1. solid Ti(C6H6NO)2(OtBu)2 (C6H6NO has SMILES [O-]Cc1ccccn1), P21/c molecular crystal with 8 formula units in the primitive unit cell: r²SCAN+rVV10//rev-vdW-DF2 (remark: the same calculation in rev-vdW-DF2 missed its lab check on differences between like compounds) E_sub (no ZPE or thermal corrections) 156.2 kJ mol⁻¹, latent heat of sublimation at 298 K, estimated by subtracting 2RT from the static energy 151.2 kJ mol⁻¹